adsorbed MoBr on Mo(321) was studied in rev-vdW-DF2 (remark: some starts fell apart, so it may be short-lived), where its shortest bond from adsorbate Mo to surface Mo equals 2.39 angstrom, its nearest-neighbour Br_ads–Mo_surf distance equals 2.69 angstrom and its d(Mo–Br) in the adsorbate equals 2.73 angstrom.
B on Ga's site in beta-Ga2O3 in C2/m (on the 4i site with 4 O neighbours at a mean 1.85 Å) was studied in r2SCAN with HSE06 band edges + a polaron self-interaction correction, where its zero-phonon energy for electron capture at a centre of charge +1 equals 3.20 eV, its lattice relaxation energy for electron capture by the +1 charge state equals 1.48 eV, its average phonon energy ⟨ħω⟩ for electron trapping at a defect of charge +1 equals 64 meV, its lower bound on the HR factor for electron capture at charge +1 equals 23.1, its classical energy barrier to non-radiative electron capture by the defect in charge state +1 equals 0.49 eV and its emission bandwidth at room temperature for electron capture by a center of charge +1 equals 0.79 eV.